When Ag$_{3}$AsCl$_{6}$ (P2$_{1}$/m) is calculated with r2SCAN, the magnetization M is 0.00 μB per atom.